First-principles data

formula & space group & system & theory & remark & result & observed \\
\hline
hexagonal WSi2 & - & (0001) slab, 11.0 Å slab & GGA-PBEsol & - & theoretical band gap 0.00 eV & WSi2 (hexagonal, P6222): band gap = 0.4 eV (film, resistivity vs temperature) \\
Ca2Cd6SiGe & P4mm & - & GGA-PBEsol & - & volume 22.7 Å³ per atom & - \\
ZrTiN2 & R-3m & (10-10) slab, 5.4 Å slab & GGA-PBEsol & - & work function 3.82 eV & - \\
Se2S7 & P1 & - & PBE+D3(BJ) & - & formation energy -0.05 eV per atom & - \\
L12 TiZn3 & Pm-3m & (1 1 1) slab, 8.9 Å slab & DFT-LDA & doubtful: it includes the strain energy of another functional's geometry & surface energy 1.74 J/m² & - \\
Ge2SiC & P3m1 & - & DFT-LDA & - & theoretical band gap 0.00 eV & - \\
Mg2Zn3Te5 & Cm & In_{Zn} defect (site 3 of 3), 1/9 substitution & GGA-PBEsol & doubtful & substitution energy 0.91 eV & - \\
WTeO6 & R-3 & (10-10) slab, 4.4 Å slab & HSEsol & - & theoretical band gap 2.55 eV & - \\